* wet-etch step in which aqueous H<sub>3</sub>O⁺ hydrolyzes the Si-C bond of a Si(OH)<sub>3</sub>-CH<sub>2</sub>SiH<sub>3</sub> cluster representing SiC or SiCO, extra explicit H2O: 2, etchant: 1 mol/L, mechanism: dissociative: ωB97M-V/SMD//B3LYP-D4 (remark: this method missed its lab check; the change with temperature is unreliable; probably too high, as the hydronium must stay beside the bond) Gibbs free energy of activation ΔG‡ at 80 °C for the greatest climb from the reactants or any previously reached minimum 160.3 kJ/mol, log10 of the Eyring rate constant per bond (s⁻¹) at 80 °C and 1 M etchant -10.8, Gibbs free energy of activation ΔG‡ at 160 °C for the greatest climb from the reactants or any previously reached minimum 174.1 kJ/mol, log10 of the Eyring rate constant per bond (s⁻¹) at 160 °C and 1 M etchant -8.0
* amorphous SiO<sub>2</sub> surface with an OH density of 4.1 nm⁻², reaction [C2H2N3]* + MoO2Cl2 → Cl* + [C2H2N3]MoO2Cl at a full inhibitor layer of 1,2,4-triazole (bound by triazole + OH* → C2H2N3* + H2O; 3.4 per nm²), less one molecule per cell,, lateral cell area 1.45 nm², under 10 Pa of gas: transition-state theory on optB88-vdW//r2SCAN+rVV10 (remark: not checked against measurements; one patch of a glass that a learned potential made; the slab has a lower form; with estimated vibrations) log10 of the net rate per site in s⁻¹ at 250 °C, ignoring competing reactions -0.8, log10 of the net rate per site in s⁻¹ at 400 °C, ignoring competing reactions -0.6, log10 of the net rate per site in s⁻¹ at 550 °C, ignoring competing reactions -0.6
* (0001)-oriented α-Al<sub>2</sub>O<sub>3</sub> with a hydroxylated surface, 15.3 bridge-bonded OH per nm², reaction O-H* + O-ZnEt* → (O)2Zn* + C2H6 (later ligand exchange; following O-H* + ZnEt2 → O-ZnEt* + C2H6; the grafted Zn is bonded to one O and two OH of the surface), cell cross-section 1.37 nm² parallel to the surface: rev-vdW-DF2//r2SCAN+rVV10 (remark: not checked against measurements) energy change of reaction, final state = separated products 0.47 eV, reaction energy with products still adsorbed 0.26 eV, desorption energy of the gas-phase product 0.21 eV
* BNB* dissociation to BN* + B* at the (0001) surface of ruthenium: optB88-vdW//rev-vdW-DF2 (remark: the same calculation in rev-vdW-DF2 missed its lab check) E<sub>a</sub> from the adsorbed reactant 1.61 eV